Ca2AlGeAs in P21/m, (010) surface, 4.2 Å film
functional: r2SCAN+rVV10
calculated VBM–CBM gap: 0.5 eV

GeInTe in No. 166, two-dimensional crystal, layer number N = 1
functional: r2SCAN+rVV10
calculated VBM–CBM gap: 0.4 eV

Sr2AuCu in P21/m
functional: GGA-PBEsol
calculated VBM–CBM gap: 0.0 eV

CuGa2AsTe2 in F222
functional: optPBE-vdW
calculated VBM–CBM gap: 0.0 eV

AgPtY, thin (010)-oriented layer, ~14 Å thick, indexed on the ordered crystal's axes
functional: TM
calculated VBM–CBM gap: 0.0 eV

Te2As2S in R-3m
functional: LDA
calculated VBM–CBM gap: 0.5 eV

BaScSn in No. 129, (100)-oriented surface, 9.9 Å thin film
functional: GGA-PBEsol
calculated VBM–CBM gap: 0.0 eV

BrRhTe in No. 156, two-dimensional crystal, 3-layer
functional: r²SCAN
remark: doubtful: the gap is so narrow that the bands may be crossed or inverted
calculated VBM–CBM gap: 0.1 eV

V8Au in I4/mmm, (100) surface, 17.7 Å film
functional: GGA-PBEsol
calculated VBM–CBM gap: 0.0 eV

CoNiCuAl3 in P4mm, (110) surface, 6.1 Å film
functional: GGA-PBEsol
calculated VBM–CBM gap: 0.0 eV

RhSr2Zn in No. 160, (11-20)-oriented surface, 6.5 Å thin film
functional: PBEsol+DMFT
calculated VBM–CBM gap: 0.0 eV

MgLaSn in I4/mmm, (100) surface, 6.8 Å film
functional: SOGGA
calculated VBM–CBM gap: 0.0 eV

Rh8V, thin (100)-oriented layer, ~8 Å slab cut parallel to {110} of the cubic parent structure, with Ir occupying the outermost Rh sites
functional: LDA
calculated VBM–CBM gap: 0.0 eV

CuGa4Pt in No. 123, (101)-oriented surface, 13.5 Å thin film
functional: HSE
calculated VBM–CBM gap: 0.0 eV

Li3NbO4 in No. 139, (100)-oriented surface, 4.1 Å thin film
functional: HISS+SOC
calculated VBM–CBM gap: 6.0 eV

BiInMg2 in No. 59, (001)-oriented surface, 10.5 Å thin film
functional: GGA-PBEsol
calculated VBM–CBM gap: 0.0 eV

Ge3Pd2 in No. 62
functional: vdW-DF2
calculated VBM–CBM gap: 0.0 eV

In2S3 in No. 11
functional: HISS
calculated VBM–CBM gap: 2.7 eV
observed: In2S3 (β, I41/amd): band gap = 2.1 eV (indirect)

CaN6Y3Zr2 in No. 12, (100)-oriented surface, 14.2 Å thin film
functional: r²SCAN
calculated VBM–CBM gap: 0.0 eV

Br5Na3Rb2 in No. 12, (010)-oriented surface, 4.5 Å thin film
functional: GGA-PBEsol
calculated VBM–CBM gap: 4.2 eV

BiLuO4 in No. 13, (010)-oriented surface, 10.8 Å thin film
functional: HISS
remark: doubtful: the cells may differ in a second way, such as a distortion that only some of them made, so their differences needn't come from the stated change
calculated VBM–CBM gap: 3.2 eV

TiGe2 in P21/m
functional: r²SCAN
calculated VBM–CBM gap: 0.0 eV
observed: TiGe2 (Fddd): band gap = 0 eV (metallic, no gap)

Co3Nb4 in No. 191
functional: HSE
calculated VBM–CBM gap: 0.0 eV

SSeSi in No. 14, two-dimensional crystal, 2-layer
functional: rVV10
calculated VBM–CBM gap: 2.6 eV